First-principles data

The recoil ejection of Br from the surface of initially bare monoclinic HfO2(-111), then modified (O replaced by 2 Br: 0.8 per nm²) (kick along the outward normal to the Br atom, which has 2 Br-Hf bonds to the surface and lies 0.20 Å below the highest atom, 1.31 nm² cell at 0 K, one trajectory after a recoil of 5.881 eV) was studied in r2SCAN molecular dynamics (remark: the fragment may still share charge with the slab where its flight was stopped), where its magnetization integrated over the atomic spheres of the Br at 14.98 fs equals 0.00 μB, its magnetization integrated over the atomic spheres of the Br at 30.81 fs equals 0.00 μB, its magnetization integrated over the atomic spheres of the Br at 45.37 fs equals 0.00 μB, its magnetization integrated over the atomic spheres of the Br at 63.37 fs equals 0.00 μB, its magnetization integrated over the atomic spheres of the Br at 84.37 fs equals 0.00 μB and its magnetization integrated over the atomic spheres of the Br at 105.37 fs equals 0.00 μB.